Simulation summary

r2SCAN + Landauer transport gives Sn at the Σ3 (112)[1-10] symmetric tilt grain boundary (coherent twin) in bcc W (substituting for W, 1.36 solute atoms per nm²) (remark: this method missed its lab check on pure metals' clean boundaries; the functionals differ widely on the added resistance; may not be converged) a specific resistance added to the clean boundary's of 0.252 fΩ m², a specific resistance of 1.25 fΩ m², a mean electron reflection probability of 51.1 % and a Landauer conductance per area of 0.4099 ×10¹⁵ S/m².
r2SCAN + Landauer transport predicts that fcc Cu Σ7 (111) twist boundary with Mg (substituting for Cu, 2.58 solute atoms per nm²) (remark: this method missed its lab check on pure metals' clean boundaries; the solute changed the boundary's structure; may not be converged) has a specific resistance added to the clean boundary's of 0.008 fΩ m², a specific resistance of 0.112 fΩ m², a mean electron reflection probability of 11.1 % and a Landauer conductance per area of 0.9919 ×10¹⁵ S/m².
PBEsol + Landauer transport gives a symmetric Σ7 (321)[-111] tilt grain boundary in NiAl (CsCl structure) decorated with Ti on Ni sites (1.09 solute atoms per nm²) (remark: the same calculation in r2SCAN missed its lab check on pure metals' clean boundaries; may not be converged) a specific resistance added to the clean boundary's of 0.189 fΩ m², a specific resistance of 0.898 fΩ m², a mean electron reflection probability of 48.5 % and a Landauer conductance per area of 0.5400 ×10¹⁵ S/m².